DFT results

| Formula | Functional | Remark | Reaction threshold energy from thermochemistry at 0 K [eV] |
|---|---|---|---|
| dissociative attachment of a free electron to GaCl(NH2)2 (gas phase, products Ga(NH2)2⁻ and Cl) | CCSD(T)//ωB97X-D3(BJ) | not checked against measurements | 3.10 |
| gas-phase ion-pair formation e⁻ + MoOCl(NEt2) → MoOCl⁻ + NEt2⁺ (rearranged) + e⁻ | ωB97M-V//ωB97X-D3(BJ) | not checked against measurements; a ground state's spin is unsure | 6.90 |